Formula & Symmetry & Case & Functional & Remark & Result \\
\hline
clean Si(001)-2×1, with its top layer of Sb & - & neutral Te atom on Si's site, 2.36 nm² cell & HSE06-D3(BJ)//r2SCAN+rVV10 & r2SCAN+rVV10 missed its lab check; its electronic state is in doubt & segregation energy from the ninth atomic layer to the second atomic layer (negative if favourable) -0.81 eV; segregation energy from the ninth atomic layer to the third atomic layer (between the dimer rows) (negative if favourable) 0.00 eV; segregation energy from the ninth atomic layer to the fourth atomic layer (under a dimer row) (negative if favourable) 0.16 eV; segregation energy from the ninth atomic layer to the sixth atomic layer (negative if favourable) -0.04 eV \\
ordered Mg$_{0.75}$Cd$_{0.25}$Te & P-43m, cubic & Na at the Cd position, chemically ordered alloy & DD-RSH-CAM & - & distance from the Na atom to its nearest neighbour, Te (charge +1) 2.83 Å; displacement of the Na atom from the lattice site (charge +1) 0.75 Å; distance from the Na atom to its nearest neighbour, Te (charge 0) 2.93 Å; displacement of the Na atom from the lattice site (charge 0) 0.01 Å; distance from the Na atom to its nearest neighbour, Te (charge -1) 2.95 Å; displacement of the Na atom from the lattice site (charge -1) 0.03 Å \\
reaction H$_{2}$* → 2 H* on Ru(0001) precovered with 2.5 MeCp per nm² & - & slab area 1.59 × 10⁻¹⁴ cm² per cell & rev-vdW-DF2 & this method missed its lab check on clean surfaces' barriers; the clean surface's cell may differ in width & energy of the transition state less that on the clean surface, both relative to the gas 0.13 eV \\
Al2O3 on 4H-SiC(0001) & - & O atom (bonded to 2 Al at 1.74 to 1.79 Å with an angle of 116°; 3.2 Å from the defect's centre; 3.1 Å into the amorphous Al2O3 from the interface at the Si face (0001) of 4H-SiC) at an O vacancy (charge 0; 2.9 Å into the amorphous Al2O3 from the interface at the Si face (0001) of 4H-SiC) in a stack & HSE06 ΔSCF & atoms' shifts narrowly missed their lab check; one small model of the interface & core-level O 1s binding-energy shift (relative to the mean line inside the amorphous Al2O3 without the defect) -1.47 eV \\
bare anatase TiO2(101) & - & reaction Sn(NMe2)4 → Sn(NMe2)3* + NMe2* (dissociative adsorption), 1.16 nm² cell & r2SCAN+rVV10 & - & zero-point correction to the adsorption energy before reaction 0.02 eV; zero-point correction to the reaction energy (from the separated reactants to the product) 0.02 eV \\
dimerized Ge(100) (2×1) fully covered by OH/H pairs, one per dimer, with the OH groups in line along one side of the row & - & Si atom (in Cl2HSi; bonded to H and 2 Cl, and to O of the surface) of reacted SiH2Cl2 (split into Cl2H2OSi (with OH from the slab, with no bond to the surface) and H (on Ge)), areal coverage of 0.78 per square nanometer & r2SCAN on r2SCAN+rVV10 geometries & other products may be lower & Bader charge of Si (ground state) 2.91 e; Bader charge of Si (with the core hole, counting its charge) 2.52 e; adsorbate's gain of Bader electrons with the core hole (which overstates the charge transfer) 0.25 \\
nitrogen-doped SiGe (F-43m) with a dopant concentration of 2.2×10²⁰ atoms/cm³ (0.926% of the germanium replaced) & - & ordered alloy host, periodically repeated neutral impurities of 3m point symmetry, r2SCAN lattice of the dopant-free host, spin-orbit coupling not included & r2SCAN meta-GGA & not checked against measurements & band velocity relative to the undoped band's (corrected for the array's band folding, conduction band, at the level that one electron per dopant would reach) 0.89; spectral weight kept by the unfolded band (conduction band, at the level that one electron per dopant would reach) 86 %; share of the band on N (conduction band, at the level that one electron per dopant would reach) 0.4 %; share of the band on the replaced atom before doping (conduction band, at the level that one electron per dopant would reach) 0.5 % \\
InGaZnO$_{4}$ in the amorphous state & - & Zn atom (bonded to 6 O; 3.83 Å from the defect) at an O vacancy with one H 2.4 Å away (charge -1; as H on metal; the missing O was bonded to 3 In and 1 Ga; the metals nearest to the vacant site are Ga at 1.4 Å, In at 1.9 Å, In at 2.1 Å, In at 2.5 Å and Ga at 3.4 Å) & HSE06 on r2SCAN geometries & such values missed their lab check; a learned potential made the glass; it may ionize in a larger cell; metals trap two of the electrons, and in HSE06 such forms are almost never as stable as charge +1 & quadrupole coupling C_Q of ⁶⁷Zn 16.4 MHz \\
In–As bond cleavage in In(OH)$_{2}$(H$_{2}$O)-AsH$_{2}$ (a cluster model of InAs) by HF in aqueous solution & - & 6 added explicit waters, c(etchant) = 1 mol/L, via initial addition of the new group to the metal & r2SCAN-D4/SMD//B3LYP-D4 & this method missed its lab check; the change with temperature is unreliable; the metal has fewer neighbors than in many solids, so may react far more easily than its film; the metal may hold too few waters; ωB97M-V's barriers on metals are below measured ones & log10 of the Eyring rate per bond in s⁻¹ (80 °C, 1 mol/L of etchant) 0.2 \\
aqueous Y(OH)$_{2}$(H$_{2}$O)-OY(OH)$_{2}$(H$_{2}$O) + H$_{2}$O$_{2}$ reaction (Y–O cleaved, etchant O–O bond preserved, Y$_{2}$O$_{3}$ cluster model) & - & 3 added explicit waters, c(etchant) = 1 mol/L, via initial addition of the new group to the metal & LC-ωPBE-D3(BJ)/SMD//B3LYP-D4 & this method missed its lab check; the change with temperature is unreliable; the metal has fewer neighbors than in many solids, so may react far more easily than its film; the metal may hold too few waters; ωB97M-V's barriers on metals are below measured ones; forms with a further bridge, which can be much lower, were left out & log10 of the Eyring rate per bond in s⁻¹ (80 °C, 1 mol/L of etchant) 5.9 \\
reaction Ir(MeCp)(cod)* → Ir(cyclo[C(CH2)CHCHCHCH])(cod)* + H* on Ir(111) precovered with 5.6 NH per nm² & - & 1.61 nm² cell, cod: 1,5-cyclooctadiene & optB88-vdW//rev-vdW-DF2 & the same calculation in rev-vdW-DF2 missed its lab check on clean surfaces' barriers; the layer has a lower arrangement that the search missed; the barrier may be too high, as the path starts above the reactants' lowest state; the search may have missed a lower arrangement of the layer; any barrier to entering the layer is left out & energy of the transition state relative to the gas-phase reactant 0.09 eV \\
amorphous indium gallium zinc oxide with an atomic ratio of In:Ga:Zn = 5:1:6 & - & O atom (neighbours Zn at 1.95 Å (which has 4 O), Zn at 2.18 Å (5 O), Zn at 2.21 Å (5 O), In at 2.29 Å (6 O)), no defects, quench #5, broadening = 1 eV, energy calibrated to expt. ZnO peak & r2SCAN with half a core hole & such values missed their lab check; a learned potential made the glass & onset of the O K-edge absorption (where the cross-section reaches 0.25 Mb) 531.20 eV; centroid of the O K-edge absorption (over 528 to 548 eV) 538.09 eV; peak energy of the O K-edge absorption (1st of 4 peaks) 534.9 eV; peak energy of the O K-edge absorption (2nd of 4 peaks) 536.9 eV; peak energy of the O K-edge absorption (3rd of 4 peaks) 538.9 eV; peak energy of the O K-edge absorption (4th of 4 peaks) 544.0 eV \\
reaction H2* → 2 H* on Si-terminated PtSi(011) (axes b < a < c) precovered with 15.8 Si per nm² & - & slab area 1.58 × 10⁻¹⁴ cm² per cell & RPBE//rev-vdW-DF2 & not checked against measurements; the surface itself rearranges; the layer rearranges into a lower form than its reference; an adsorbed state may be short-lived; the search may have missed a lower arrangement of the layer & reaction energy (each species adsorbed separately) -0.97 eV \\
aqueous cleavage of the Si-P bond of SiH2(OH)-PH2 (a cluster model of phosphorus-doped silicon) by HF2⁻ with NH4⁺ & - & with 3 extra water molecules treated explicitly, 1 mol L⁻¹ preassembled etchant, via an associative pathway & LC-ωPBE-D3(BJ)/SMD//B3LYP-D4 & this method missed its lab check; the change with temperature is unreliable & log10 of the Eyring rate per bond in s⁻¹ (80 °C, 1 mol/L of preassociated etchant) 3.2 \\
bare (100) surface of MgO & - & band of the C-H stretch of CH3 bonded to N (the 2nd highest in wavenumber of 3 such; 2 modes per cell) at the reacting site after the step SiMe3(NMe2) → SiMe3* + NMe2*, computational cell 1.4 nm² in area & HSE06-D3(BJ) & not checked against measurements; the product may have lower forms & infrared intensity (per cell, field normal to the surface) 140 km/mol \\
(101)-oriented α-cristobalite SiO$_{2}$ with a single-silanol surface concentration of 4.9 × 10¹⁴ cm⁻² & - & C atom (in C12H16HfN; bonded to H, 2 C and Hf; one of 8 alike) of the adsorbed product of the step O-Hf(MeCp)2(OMe)* + NH3 → O-Hf(MeCp)2(NH2)* + MeOH (earlier: Hf(MeCp)2Me(OMe) binds at O-H and loses Me as CH4), areal coverage of 0.61 per square nanometer & r2SCAN ΔSCF on r2SCAN+rVV10 geometries & not checked against measurements; the product may have lower forms & core-level C 1s binding-energy shift (relative to C bonded to H, 2 C and Hf in gaseous Hf(MeCp)2Me(OMe), a mean over 4 such atoms) 0.37 eV; initial-state part of the C 1s shift (relative to C bonded to H, 2 C and Hf in gaseous Hf(MeCp)2Me(OMe), a mean over 4 such atoms) 0.89 eV; final-state (screening) part of the C 1s shift (relative to C bonded to H, 2 C and Hf in gaseous Hf(MeCp)2Me(OMe), a mean over 4 such atoms) -0.52 eV \\
amorphous gallium zinc oxide with an atomic Ga:Zn ratio of 2:1 & - & Ga atom (bonded to 5 O; to 4 O without the defect; 3.34 Å from the defect) at an O vacancy (charge 0; the missing O was bonded to 2 Ga and 1 Zn; nearest metals Zn at 1.5 Å, Ga at 1.6 Å, Ga at 1.8 Å, Ga at 3.1 Å and Ga at 3.3 Å) & HSE06 on r2SCAN geometries & such values missed their lab check; a learned potential made the glass & quadrupole coupling C_Q of ⁷¹Ga -14.5 MHz \\
alpha-Al2O3 & R-3c & Re on Al's site, net spin 1 μB at charge -1 and 0 μB at charge -2 & r2SCAN meta-GGA & such values missed their lab check & emission width at 0 K (hole capture at charge -2) 0.69 eV \\
amorphous In-Ga-Zn oxide (In:Ga:Zn = 3:1:2) & - & Zn atom (bonded to 3 O; to 4 O without the defect; 1.66 Å from the defect) at an O vacancy (charge 0; the missing O was bonded to 1 In and 2 Zn; nearest metals Zn at 1.7 Å, Zn at 1.8 Å, In at 1.8 Å, In at 3.2 Å and Ga at 3.5 Å) & r2SCAN meta-GGA & not checked against measurements; a learned potential made the glass; with the core hole its sign may differ & initial-state Zn 1s binding-energy shift (relative to its element's mean in the defect-free film) 0.74 eV; initial-state Zn 1s binding-energy shift (relative to the same atom without the defect) 1.12 eV \\
cubic boron monoarsenide & - & Cu at the B position, total magnetic moment 2 μB for q = 0 and 1 μB for q = -1 & HISS & the spin is unsure; from an extrapolated curve; such barriers missed their lab check, and real ones can be far lower & classical capture barrier from the configuration-coordinate curves (hole capture at charge -1) 0.68 eV \\
TS for the homogeneous vapor-phase exchange of ligands that converts ZrF$_{4}$ and BCl$_{3}$ into ZrClF$_{3}$ and BCl$_{2}$F & - & step 1 of the 2-step path with 2S+1 = 1 & ωB97X-D3(BJ) & - & B-F distance (bond that the reaction forms) 2.08 Å; B-F Mayer bond order (bond that the reaction forms) 0.22 \\
grain boundary diffusion of O along the Σ5 (310)[001] symmetric tilt grain boundary in fcc Au & - & - & DFT (PBEsol) & the same calculation in r2SCAN missed its lab check & energy of the substitutional O above the most stable state of O there 0.07 eV; energy of the interstitial O above the most stable state of O there 0.00 eV \\
bare W(110) & - & reaction Et* + H* → C2H6 (ligand's removal by adsorbed hydrogen; following C2H6 → Et* + H*), 1.13 nm² cell & rev-vdW-DF2//r2SCAN+rVV10 & not checked against measurements & activation barrier 1.41 eV; reverse barrier (from the adsorbed products) 0.64 eV \\
hexagonal La2O3 & P-3m1 & Al on La's site next to Y on La's site, charge 0 & r2SCAN meta-GGA & - & Bader charge of La (one atom 5.0 Å from the defect's centre) 2.09 e; Bader charge of O (one atom 5.3 Å from the defect's centre) -1.41 e; Bader charge of La (one atom 5.3 Å from the defect's centre) 2.11 e \\
the aqueous equilibrium [Sc(H3SiO4)(H2O)5]²⁺ ⇌ [Sc(H3SiO4)(OH)(H2O)4]⁺ + H⁺ & - & ligand, in any protonation state: silicate & ωB97M-V/SMD//B3LYP-D4 with no outer waters and a literature proton hydration energy & this method missed its lab check; the method's mean absolute error on like measurements is 4.1 log units; a structure keeps a stray imaginary mode & pKa at 25 °C 2.0; standard Gibbs energy of reaction at 25 °C 11.4 kJ/mol \\
gas-phase ligand-exchange reaction Ti(CH$_{3}$)$_{2}$Br$_{2}$ + Al(CH$_{3}$)$_{3}$ → Ti(CH$_{3}$)$_{3}$Br + Al(CH$_{3}$)$_{2}$Br & - & - & ωB97X-D3(BJ) & - & Ti-C distance (new bond in the first product) 2.04 Å; Ti-C Mayer bond order (new bond in the first product) 1.14; Hirshfeld charge on the Ti in the first product 0.50 e; Al-Br distance (new bond in the second product) 2.27 Å; Al-Br Mayer bond order (new bond in the second product) 1.12; Hirshfeld charge on the Al in the second product 0.55 e \\
gaseous Cu(OH)(Me-amd) & - & name: (N,N'-dimethylacetamidinato)(hydroxo)copper & G0W0@ωB97X-D3(BJ)//ωB97X-D3(BJ) & not checked against measurements & binding energy of occupied level 7 (counted from the highest, with levels of like energy grouped) 10.8 eV; binding energy of occupied level 8 (counted from the highest, with levels of like energy grouped) 10.9 eV; binding energy of occupied level 9 (counted from the highest, with levels of like energy grouped) 11.0 eV; binding energy of occupied level 10 (counted from the highest, with levels of like energy grouped) 11.3 eV; binding energy of occupied level 11 (counted from the highest, with levels of like energy grouped) 11.5 eV; binding energy of occupied level 12 (counted from the highest, with levels of like energy grouped) 11.7 eV \\
[Ca(C$_{5}$H$_{7}$O$_{2}$)(OH)(H$_{2}$O)$_{3}$] in aqueous solution & - & distorted octahedral, singlet, ligand bound by 2 carbonyl O; ligand, in any protonation state: acetylacetonate & B3LYP-D4/C-PCM with no outer waters & - & highest harmonic wavenumber 3855 cm-1 \\
4H-carborundum & - & O-Mg pair (O$_{i}$–Mg$_{Si}$), 4H polytype, charge +1, spin 1/2, on the quasi-cubic site of Si, about C1 symmetry, nucleus: C with 4 Si at 1.87 to 1.90 Å, 2.85 Å from the atom with the most spin & r2SCAN on HSE06 geometries & - & net spin on the atom (in its Voronoi cell) 0.064 electrons \\
amorphous indium zinc oxide with an atomic In:Zn ratio of 1:2 & - & O atom (bonded to 2 In and 2 Zn; 2.55 Å from the defect) at two interstitial H from a split H2 (charge 0; as one H on metal and a hydroxyl; the metals nearest to either H are Zn at 1.6 Å, Zn at 2.4 Å, Zn at 2.4 Å, Zn at 2.5 Å and In at 2.6 Å) & r2SCAN meta-GGA & such values missed their lab check; a learned potential made the glass & quadrupole coupling C_Q of ¹⁷O 1.72 MHz; field-gradient asymmetry η 0.39 \\
wurtzite AlN & P63mc & C on Al's site, net spin 1 μB at charge -2 and 0 μB at charge -3, in a metastable form at charge -2 & HSE06 hybrid DFT & one charge is never the lowest (negative U); such values missed their lab check & emission width at 0 K (hole capture at charge -3) 0.60 eV \\
HfO$_{2}$ in the orthorhombic Pbcn structure with 6.25% La and 6.25% Nb substitution on the cation sublattice & - & epitaxial constraint: polar phase (001), biaxial strain 0%, orientation of lowest energy for this phase, 1 SQS, Hf$_{28}$La$_{2}$Nb$_{2}$O$_{64}$ & DFT (PBEsol) & not checked against measurements & energy relative to the polar Pca21 film 66.3 meV per formula unit \\